Simulation summary

DFT (r2SCAN) gives Ni substituting for Cu in Cu2SiS3 (Cmc21) (1 in 12) a calculated ε(lowest unoccupied) − ε(highest occupied) of 0.516 eV.
r2SCAN+rVV10 gives I substituting for S (next to 4 Cd) in CdHgSSe (P3m1) (1 in 9) a calculated ε(lowest unoccupied) − ε(highest occupied) of 0.000 eV.
hybrid DFT (HSE06) predicts that the neutral As_Ga defect (site 2 of 2) in Ga2In6As7Sb (No. 8) (48-atom simulation cell) has a calculated ε(lowest unoccupied) − ε(highest occupied) of 0.000 eV.
WC gives rock-salt YN (Fm-3m) a calculated ε(lowest unoccupied) − ε(highest occupied) of 0.132 eV.